Computed values

Task: estimate the r2SCAN+rVV10, against HSE06's band edges result for Sn-site Al (AlSn) in cubic MgSnN$_{2}$ (magnesium tin nitride) (Fd$\bar{3}$m, #227).
Answer: Al acceptor level above the valence band maximum 0.34 eV and energy separation between the deepest defect level and the nearest band edge 0.34 eV